Calculated properties

When gaseous SiH3CH2SiH2Me (name: 1,3-disilabutane) is calculated with r²SCAN-D4//ωB97X-D3(BJ) (remark: this method's mean absolute error is over its lab check's limit), the vertical ionization energy is 10.27 eV.